Simulation summary

Compound & Symmetry & Theory & Shear modulus of elasticity [GPa] & Young's modulus [GPa] & experiment \\
\hline
Zr$_5$Sn$_3$P (zirconium tin phosphide) & P6$_3$/mcm, #193 & DFT (r2SCAN) & 77 & 189 & - \\
HfZr$_2$Sb (hafnium zirconium antimonide) & I-4, #82 & DFT (r2SCAN) & 56 & 144 & - \\
TaWB (tantalum tungsten boride) & Cm, #8 & DFT (r2SCAN) & 191 & 473 & - \\
MnPtSb6 & C2/m & DFT (r2SCAN) & 38 & 92 & - \\
FeB-type TiSi & - & DFT (PBEsol) & 105 & 258 & Young's modulus = 214.84 GPa \\
Y-Ni-Al compound YNiAl$_4$ & Cmcm, #63 & DFT (r2SCAN) & 67 & 164 & - \\
Co2Ni5 & C2/c & DFT (r2SCAN) & 90 & 238 & - \\
Ti-Bi compound TiBi$_2$ & I4/mcm, #140 & DFT (r2SCAN) & 38 & 98 & - \\
Ti$_4$AlGe$_7$ (titanium aluminum germanide) & I-4m2, #119 & DFT (PBEsol) & 90 & 216 & - \\
Li$_3$FeN$_2$ (lithium iron nitride) & Ibam, #72 & DFT (r2SCAN) & 76 & 179 & - \\
Ti$_5$Si$_3$B & P6$_3$/mcm, #193 & DFT (r2SCAN) & 121 & 291 & - \\
Y-Al-Sn compound Y$_5$Al$_2$Sn & I4/mcm, #140 & r2SCAN+rVV10 & 31 & 79 & - \\